When monoclinic Y2ScIrS6 (No. 14) is calculated with HSE06 hybrid DFT, the calculated band gap is 1.80 eV.

We ran HSE06 hybrid DFT on monoclinic Sr24MoSi7O8 (No. 6) and found that its calculated band gap is 0.63 eV.

When monoclinic Pd3Bi4 (No. 12) is calculated with r2SCAN meta-GGA, the calculated band gap is 0.00 eV.

We ran DD-r2SCANH on Li2MgAl2S5 (P21) and found that its calculated band gap is 6.10 eV.

We ran HSE06 hybrid DFT on rhombohedral Sr3Nb2O8 (No. 166) and found that its calculated band gap is 5.86 eV.

We ran HSE06 hybrid DFT on monoclinic NbS2I2 (No. 12) and found that its calculated band gap is 2.24 eV.

When monoclinic Co16CP15 (No. 8) is calculated with DFT (PBEsol), the calculated band gap is 0.00 eV.

We ran r2SCAN meta-GGA on rhombohedral La2Zn17 (No. 166) and found that its calculated band gap is 0.00 eV.